Computed values

| Compound | Space group | System | Functional | Remark | Result |
|---|---|---|---|---|---|
| arsenic (As) | Pm-3m, no. 221 | - | optB88-vdW | doubtful | density of states within about 0.4 eV of the Fermi level 0.360 states/eV per atom |
| SrRh2SiGe | Fmm2, no. 42 | Fmm2 ordering | hybrid DFT (HSE06) | - | density of states within about 0.4 eV of the Fermi level 0.236 states/eV per atom |
| Ag2CuAsSe4 | Fmm2 | - | DFT (PBEsol) | - | density of states within about 0.4 eV of the Fermi level 0.441 states/eV per atom; energy relative to the I-4 order 24.73 meV/atom |
| Pt5Se9Te | Cm, no. 8 | -3.6% strain along [001], no Poisson relaxation | rev-vdW-DF2 | - | density of states within about 0.4 eV of the Fermi level 0.322 states/eV per atom; energy relative to the unstrained cell 11.75 meV/atom; uniaxial stress, positive in tension -5.037 GPa |